First-principles data

r²SCAN predicts that Eu3GaO6 [Cmc21, orthorhombic] has an average Bader charge of Eu of 2.07 e, an average Bader charge of Ga of 1.85 e and an average Bader charge of O of -1.34 e. r²SCAN gives Ta4Sb [I4/m, tetragonal] a mean Bader basin volume V_Bader of Ta of 17.5 Å^3 and a mean Bader basin volume V_Bader of Sb of 22.8 Å^3. r²SCAN predicts that SrNiAs2 [Cmcm, orthorhombic] has a formation energy of -0.8 eV/atom. r²SCAN predicts that TlVO(SO4)2 [P212121, orthorhombic] has a hydrostatic pressure coefficient of the energy gap of -116 meV/GPa, a calculated dE_g/d ln V of 3.12 eV, a calculated change in the smallest direct energy gap per unit volumetric strain of 1.78 eV and a bulk modulus under hydrostatic loading of 27.0 GPa. r²SCAN gives ErPtGe [Pnma, orthorhombic] a per-atom electron population of the occupied Ge(4p) states of 3.0 and a centroid of the occupied Ge 4p PDOS (E_F = 0) of -3.45 eV. r2SCAN+rVV10 predicts that CrSeS [P-6m2, hexagonal] has a calculated minimum direct band gap of 0.20 eV. r²SCAN predicts that Hf2Fe3Pt [P63/mmc, hexagonal] has a per-atom electron population of the occupied Hf(5d) states of 3.2, a centroid of the occupied Hf 5d PDOS (E_F = 0) of -2.47 eV, a per-atom electron population of the occupied Fe(3d) states of 6.7, a centroid of the occupied Fe 3d PDOS (E_F = 0) of -2.62 eV, a per-atom electron population of the occupied Pt(5d) states of 8.8 and a centroid of the occupied Pt 5d PDOS (E_F = 0) of -4.50 eV. r²SCAN gives Li4BiScO6 [C2] a volume of 10 Å^3/atom.